Relaxed structures from a DFT study of Al on Hf's site near the interface of monoclinic HfO2(001) on amorphous SiO2

They can include metastable forms and reference structures, such as a clean host or a free molecule. Learned potentials proposed many of the starting structures, and made any amorphous part.

A periodic cell (AlHf99O356Si78, net moment 1 μB), relaxed in HSE06:
534
Lattice="11.5873 11.5557 0 -11.3424 11.5557 0 0 0 26.6217" pbc="T T T"
O 0.519 4.051 0.003
O -0.977 1.779 0.097
O -3.415 8.788 0.089
O 7.935 8.812 0.113
O 3.408 11.192 0.08
O -7.994 11.315 0.082
O -0.841 13.37 0.105
O 0.666 15.61 0.055
O 3 20.183 0.079
O 1.312 18.272 0.207
O -5.189 15.727 0.284
O 6.263 15.682 0.309
O 2.851 8.18 0.397
O -1.854 5.23 0.509
O 0.664 9.253 0.477
O 2.92 13.766 0.533
O -8.574 13.851 0.496
O -1.696 16.833 0.526
O 0.713 20.845 0.519
Al 3.816 6.574 0.634
O 5.475 7.022 0.63
O -3.878 11.833 0.607
O -6 7.037 0.745
Hf -5.772 11.424 0.694
Hf 5.669 11.37 0.716
O 7.564 11.762 0.654
Hf 3.677 18.328 0.938
Hf -1.414 9.059 1.044
Hf -1.363 20.55 0.98
Hf 0.773 2.215 1.2
Hf 0.918 13.752 1.231
Hf -3.589 16.056 1.234
Hf -3.737 4.467 1.267
Hf 9.232 12.325 1.413
Hf -2.227 12.37 1.413
Hf 4.835 14.722 1.393
Hf -6.636 14.814 1.369
Hf -9.057 10.09 1.54
Hf 0.084 5.546 1.595
Hf 2.409 9.998 1.628
Hf 0.257 17.124 1.585
O 3.668 5.072 1.69
Hf -4.628 7.993 1.673
Hf 6.768 7.955 1.651
O 1.325 11.841 1.804
O -10.145 11.861 1.765
O 8.421 14.222 1.813
O -3.034 14.256 1.811
O 3.742 16.449 1.756
O -5.57 9.745 1.89
O 5.83 9.706 1.906
O -0.876 7.335 1.981
O -0.71 18.892 2.001
O -5.884 13.038 2.347
O -1.353 10.692 2.39
O 10.132 10.682 2.395
O 5.608 13.01 2.378
O 0.899 3.77 2.509
O -3.726 6.171 2.455
O 1.036 15.313 2.542
O -3.604 17.72 2.452
O -8.173 8.36 2.556
O -0.643 1.74 2.729
O -2.84 8.679 2.734
O 8.611 8.659 2.715
O -0.525 13.293 2.74
O 1.554 6.291 2.802
O 3.242 8.485 2.789
O -7.59 10.976 2.757
O 3.875 10.996 2.771
O -5.049 15.586 2.81
O 6.426 15.574 2.835
O 1.802 17.819 2.821
O -1.175 5.097 3.198
O 1.137 9.716 3.248
O 3.663 14.403 3.228
O -7.81 14.475 3.17
O -1.01 16.668 3.228
O -3.208 12.122 3.28
O 8.277 12.11 3.299
O 1.387 21.299 3.269
O -5.571 7.589 3.476
O 5.874 7.571 3.484
Hf 2.626 4.704 3.621
Hf -11.126 11.555 3.643
Hf -1.981 6.972 3.719
Hf -6.629 9.361 3.736
Hf 0.345 11.562 3.663
Hf 7.272 13.84 3.697
Hf -4.205 13.864 3.682
Hf 2.744 16.17 3.696
Hf -1.851 18.525 3.702
Hf 4.83 9.346 3.777
Hf 4.1 12.607 4.04
Hf -7.378 12.651 3.991
Hf -2.814 10.313 4.114
Hf 8.668 10.288 4.102
Hf 1.893 19.486 4.126
Hf -0.597 3.348 4.151
Hf -5.153 5.696 4.176
Hf 1.777 7.935 4.161
Hf -0.482 14.909 4.159
Hf -5.039 17.251 4.171
O 2.063 12.332 4.427
O -9.403 12.374 4.378
O -2.604 3.038 4.509
O 4.315 5.392 4.489
O -4.815 10.031 4.465
O 6.673 10.034 4.478
O -2.487 14.596 4.504
O 4.443 16.95 4.478
O -0.263 7.566 4.568
O -0.116 19.123 4.557
O 10.554 10.562 5.042
O -5.491 12.882 5.014
O 5.989 12.876 5.046
O 1.313 3.674 5.068
O -3.25 5.939 5.113
O -7.817 8.26 5.149
O -0.938 10.571 5.051
O 1.431 15.199 5.103
O -3.129 17.491 5.108
O -0.302 1.48 5.328
O 3.674 8.243 5.254
O -7.095 10.738 5.33
O -0.184 13.032 5.344
O 2.07 6.104 5.393
O -2.524 8.398 5.38
O 4.38 10.732 5.36
O -4.737 15.335 5.375
O 6.731 15.341 5.389
O 2.191 17.639 5.412
O -2.384 19.942 5.373
O -0.965 4.397 5.939
O 1.359 9.006 5.912
O -3.197 11.318 5.926
O 8.292 11.3 5.933
O -7.745 13.628 5.865
O 3.719 13.614 5.905
O 1.489 20.527 5.913
O -5.509 6.604 6.043
O -0.844 15.943 5.954
O 5.962 6.59 6.055
Hf 1.604 1.758 6.264
Hf -2.978 4.061 6.343
Hf -0.616 8.631 6.34
Hf -5.197 10.974 6.29
Hf 6.294 10.963 6.301
Hf 1.721 13.296 6.293
Hf -2.861 15.619 6.339
Hf -0.485 20.18 6.338
Hf 3.932 6.373 6.384
Hf 4.051 17.921 6.374
Hf -8.359 9.668 6.732
Hf -1.442 11.983 6.714
Hf 10.034 11.983 6.708
Hf -6.029 14.319 6.709
Hf 5.443 14.314 6.722
Hf 0.778 5.075 6.768
Hf -3.769 7.359 6.793
Hf 3.115 9.657 6.772
Hf 0.896 16.625 6.787
Hf -3.641 18.908 6.79
O -9.328 11.461 7.022
O 4.377 4.539 7.148
O -4.753 9.136 7.102
O 6.717 9.124 7.112
O 2.145 11.455 7.057
O -2.372 13.8 7.133
O 9.099 13.8 7.133
O 4.492 16.098 7.142
O -0.144 6.868 7.231
O -0.027 18.415 7.231
O -0.59 10.287 7.647
O -5.14 12.617 7.649
O -0.46 21.84 7.637
O 1.651 3.365 7.692
O 6.333 12.611 7.663
O 1.774 14.915 7.714
O -2.895 5.663 7.764
O -7.466 7.968 7.758
O 4.002 7.955 7.814
O -2.769 17.215 7.762
O 0.107 1.3 7.941
O -6.684 10.529 7.922
O 4.791 10.519 7.941
O 2.447 5.92 8.029
O -2.109 8.197 8.034
O 0.225 12.849 7.954
O -4.321 15.186 7.987
O 7.148 15.185 7.993
O 2.573 17.478 8.035
O -1.984 19.753 8.033
O 1.998 9.3 8.512
O -2.521 11.642 8.518
O 8.957 11.645 8.518
O -7.076 13.986 8.522
O 4.404 13.993 8.54
O 2.134 20.87 8.498
O -0.31 4.712 8.6
O -0.185 16.267 8.616
O -4.802 7.041 8.676
O 6.674 7.038 8.685
Hf -5.799 8.814 8.935
Hf -10.376 11.124 8.865
Hf 1.087 11.118 8.88
Hf -3.433 13.433 8.899
Hf 8.037 13.433 8.901
Hf 3.326 4.214 8.965
Hf 5.673 8.807 8.952
Hf 3.446 15.769 8.972
Hf -1.227 6.516 9.063
Hf -1.111 18.071 9.065
Hf -6.642 12.16 9.279
Hf 4.826 12.157 9.289
Hf 0.159 2.903 9.364
Hf -4.362 5.212 9.433
Hf -2.087 9.836 9.36
Hf 9.38 9.839 9.355
Hf 0.281 14.454 9.375
Hf -4.241 16.763 9.432
Hf 2.611 19.119 9.446
Hf 2.497 7.554 9.465
O -4.074 9.539 9.729
O 7.397 9.542 9.734
O -8.637 11.82 9.658
O 2.83 11.813 9.673
O -1.825 2.446 9.867
O 0.529 7.102 9.927
O -1.706 13.996 9.869
O -6.246 16.45 9.864
O 5.22 16.455 9.858
O 0.65 18.666 9.915
O -0.21 10.137 10.207
O -4.759 12.404 10.248
O -0.084 21.699 10.194
O 2.019 3.189 10.295
O 6.712 12.405 10.254
O 2.143 14.74 10.306
O -2.5 5.382 10.391
O -7.041 7.744 10.384
O 4.435 7.741 10.411
O -2.379 16.929 10.386
O 0.467 1.001 10.542
O -6.329 10.235 10.506
O 5.143 10.233 10.52
O -4.007 14.849 10.529
O 7.462 14.853 10.53
O 2.836 5.609 10.631
O 0.589 12.551 10.554
O 2.956 17.161 10.629
O -1.769 7.918 10.732
O -1.647 19.468 10.733
O 2.115 8.836 11.111
O -2.497 10.956 11.137
O 8.973 10.956 11.136
O -7.027 13.187 11.059
O 4.442 13.179 11.069
O 2.232 20.392 11.101
O -0.211 3.882 11.245
O -0.092 15.428 11.252
O -4.748 6.126 11.514
Hf -9.022 12.773 11.519
Hf 2.445 12.767 11.53
O -4.622 17.676 11.521
Hf -2.245 3.634 11.584
Hf 4.716 5.927 11.628
Hf -4.404 10.461 11.6
Hf 7.066 10.463 11.606
Hf -2.128 15.184 11.582
Hf 4.834 17.484 11.619
Hf 0.115 8.253 11.713
Hf 0.237 19.805 11.707
Hf -0.71 11.534 11.837
Hf 10.759 11.538 11.824
Hf -5.216 13.759 11.792
Hf 6.255 13.76 11.792
Hf -7.615 9.47 11.892
Hf 3.857 9.468 11.906
Hf 1.553 4.599 12.027
Hf 1.677 16.15 12.027
O -8.447 11.144 12.334
Hf -3.053 7.037 12.389
O -3.94 8.765 12.377
O 7.525 8.765 12.382
O 3.019 11.142 12.35
Hf -2.931 18.592 12.394
O -6.331 15.415 12.492
O 5.133 15.418 12.481
O 1.465 6.873 12.575
O 1.584 18.425 12.563
O -0.454 9.837 12.715
O -0.326 21.395 12.7
O 2.541 2.897 12.842
O -1.712 13.204 12.8
O 9.76 13.212 12.789
O 2.665 14.449 12.847
O -4.145 12.231 12.876
O 7.33 12.233 12.875
O -7.464 7.711 12.992
O 4.008 7.71 13.006
O -3.73 14.629 13.038
O 7.738 14.631 13.038
O -2.115 4.946 13.09
O -6.014 10.512 13.079
O 5.456 10.514 13.089
O -1.998 16.506 13.078
O -0.98 7.072 13.179
O -10.655 12.206 13.151
O 0.802 12.203 13.167
O -0.857 18.628 13.181
O 3.288 5.389 13.268
O 3.409 16.946 13.262
Si -7.348 14.669 13.543
Si 4.122 14.671 13.537
O 0.471 4.778 13.649
Si 2.719 6.88 13.59
O -6.569 13.158 13.597
O 4.903 13.163 13.598
Si -3.101 13.262 13.645
Si 8.374 13.265 13.639
O 0.593 16.334 13.647
Si 2.837 18.436 13.58
Si -0.877 5.583 13.94
Si -0.759 17.134 13.932
Si -6.317 11.61 14.23
Si 5.153 11.617 14.235
O 1.601 9.818 14.273
O 1.717 21.369 14.262
O -3.395 6.933 14.369
O -3.267 18.49 14.375
Si -10.649 11.272 14.46
Si 0.815 11.272 14.478
O 4.032 15.088 15.048
O 2.311 7.4 15.068
O -0.681 10.999 15.091
O 10.776 11.008 15.053
O -7.552 11.054 15.064
O 3.921 11.068 15.08
O -7.444 15.078 15.058
O 2.419 18.952 15.057
O -3.158 13.236 15.268
O 8.327 13.239 15.262
O -5.217 11.803 15.385
O 6.261 11.814 15.379
O -1.042 5.384 15.543
Si 1.621 8.791 15.539
O -0.947 16.913 15.528
Si 1.729 20.344 15.529
O -2.496 9.089 15.599
O 8.954 9.107 15.588
O -9.843 11.946 15.715
O 1.627 11.956 15.725
Si -3.246 7.646 15.787
Si -3.112 19.208 15.791
O 0.079 8.623 15.959
Si -1.101 9.746 16.04
O 0.186 20.193 15.956
Si -0.991 21.323 16.016
Si -4.461 12.934 16.237
Si 7.02 12.945 16.226
Si -8.574 11.113 16.294
Si 2.895 11.126 16.307
O -4.705 7.852 16.428
O 6.132 14.3 16.434
O 6.777 7.822 16.452
O -5.355 14.283 16.452
Si -6.748 15.128 16.5
Si 4.74 15.143 16.483
O -9.01 9.583 16.669
O 2.46 9.594 16.68
O 4.763 5.143 16.814
O 4.907 16.716 16.785
O -2.463 6.849 16.99
O -2.293 18.436 16.987
Si -1.218 5.831 17.084
Si -1.08 17.379 17.066
O 10.26 10.326 17.512
O -7.831 14.504 17.51
O 3.66 14.522 17.497
O 0.297 18.078 17.545
O 0.121 6.575 17.604
O -1.194 10.263 17.552
O -7.942 11.861 17.563
O 3.522 11.876 17.578
O -6.888 7.7 17.688
O 4.563 7.706 17.651
O -4.134 12.318 17.694
O 7.339 12.328 17.683
Si -5.376 8.302 17.808
Si 6.071 8.31 17.799
Si 4.177 6.153 17.941
O -5.132 9.885 17.909
O 6.318 9.896 17.86
Si 4.328 17.693 17.945
O 2.595 6.01 18.116
O 2.752 17.524 18.143
O -1.44 4.657 18.224
O -1.326 16.22 18.214
Si -8.279 13.226 18.37
Si 3.206 13.257 18.37
O 1.492 1.685 18.701
Si -4.418 11.08 18.73
Si 7.037 11.077 18.697
O 1.634 13.296 18.702
Si 1.185 6.379 18.791
Si 1.325 17.907 18.769
Si -1.378 10.58 19.108
Si 10.066 10.58 19.078
O -4.798 7.666 19.197
O 6.606 7.714 19.224
O 4.923 5.689 19.294
O 5.103 17.195 19.27
O -2.978 10.7 19.388
O 8.467 10.677 19.359
O -0.579 11.937 19.442
O 10.85 11.928 19.47
O 1.449 19.272 19.601
Si -0.749 4.371 19.696
O 0.651 5.185 19.738
O 1.325 7.724 19.655
O -7.377 13.263 19.69
O 4.119 13.303 19.684
Si -0.646 15.935 19.689
O 0.757 16.744 19.735
O 5.956 11.392 19.85
Si 0.383 1.456 19.862
O -5.497 11.398 19.887
Si 0.519 13.038 19.85
O -0.597 20.933 19.929
O -0.433 2.829 20.007
O -0.698 9.411 20.01
O -0.327 14.393 20.004
Si -5.318 6.409 20.065
Si 6.094 6.451 20.09
O -4.087 5.421 20.339
O -4.007 17.023 20.334
Si 0.76 8.929 20.543
O -9.649 10.112 20.453
O 1.85 10.136 20.472
Si 0.85 20.458 20.489
Si -6.532 12.332 20.691
Si 4.967 12.358 20.67
O -1.672 4.85 20.939
O -1.586 16.417 20.916
O -10.156 12.542 21.21
O 1.328 12.574 21.197
O -5.998 6.807 21.492
O 5.43 6.829 21.529
O 3.83 11.572 21.547
O -5.546 13.28 21.531
O 5.997 13.274 21.494
Si -3.048 16.57 21.55
Si -3.134 4.997 21.57
Si -9.274 11.218 21.589
Si 2.229 11.266 21.583
O -7.668 11.524 21.555
O 5.36 15.735 22.005
O -6.162 15.761 22.019
O 0.688 19.997 22.037
O 0.652 8.485 22.104
O -3.629 15.151 22.136
O 7.882 15.143 22.191
Si 6.381 14.54 22.392
Si -5.127 14.567 22.381
Si 5.001 5.705 22.613
Si 5.158 17.239 22.573
O -3.172 6.189 22.694
O -3.076 17.734 22.699
O -9.768 10.58 23.018
O 1.766 10.659 23.032
O 3.666 17.351 23.111
O 3.514 5.849 23.167
Si 0.861 20.849 23.399
Si 0.871 9.35 23.453
O -5.466 5.833 23.864
O -5.296 14.046 23.913
O 6.163 13.984 23.907
O -5.361 17.375 23.892
O -0.592 21.294 23.927
Si -4.079 6.613 23.982
O -0.578 9.752 24.03
Si -3.964 18.143 24.008
O 1.633 4.545 24.222
O -4.347 8.173 24.248
O 7.09 8.145 24.268
O -1.166 12.21 24.323
O 10.257 12.173 24.317
O -0.273 2.885 24.395
O -0.094 14.507 24.421
O 1.824 16.215 24.357
Si 3.1 5.102 24.549
O -3.107 10.359 24.485
O 8.26 10.371 24.494
O 1.577 8.5 24.637
O 3.652 12.906 24.613
O -7.814 12.979 24.584
Si 3.339 16.687 24.561
O 1.455 19.941 24.595
O -0.856 5.356 24.671
Si -1.587 10.722 24.811
Si 9.794 10.694 24.79
O -0.634 17.02 24.761
Si 4.913 13.926 24.909
Si -6.549 13.988 24.905
O -7.238 15.442 24.941
O 4.237 15.382 24.925
Si 0.286 4.267 25.009
Si 0.457 15.884 25.071
Si -0.382 1.527 25.204
Si -0.233 13.138 25.213
O -3.33 6.062 25.314
Si -4.132 9.398 25.3
Si 7.256 9.387 25.311
O -3.193 17.561 25.312
Si -1.782 6.092 25.749
O 5.931 10.175 25.739
O -10.211 12.586 25.672
O 1.252 12.59 25.694
O 3.588 17.724 25.714
O 3.084 6.079 25.776
O -5.448 10.182 25.751
Si -1.651 17.746 25.777
O -1.268 7.634 25.975
Si -8.576 12.637 25.977
Si 2.885 12.555 26.002
O -1.194 19.25 26.01
Si 1.445 8.105 26.197
Si 1.496 19.755 26.194
O -1.449 10.734 26.428
O 9.966 10.711 26.405
O 5.325 13.339 26.383
O -6.143 13.4 26.375
O 0.634 6.703 26.476
